First-principles data

| Formula | experiment | Method | Computed largest energy gap near the Fermi level [eV] | Computed occupied-unoccupied gap [eV] |
|---|---|---|---|---|
| rutile germania | band gap = 4.68 eV (rutile) | DD-r2SCANH | 5.098 | 5.098 |